At the r2SCAN + SOC level, NaLi2AsSe4 (space group I-42m) shows a split-off energy Δ_so of 0.21 eV, a valence-band spin splitting Δ_v of 21 meV, a valence-band spin-splitting coefficient α of 0.26 eV Å and a conduction-band spin splitting Δ_c of 0.00 meV.

According to r2SCAN + SOC, GeTe4Zn2 (space group I-42m) has a split-off energy Δ_so of 0.85 eV, a valence-band spin splitting Δ_v of 14 meV, a valence-band spin-splitting coefficient α of 0.30 eV Å, a conduction-band spin splitting Δ_c of 5 meV and a linear spin-splitting coefficient of the conduction band of 0.22 eV Å.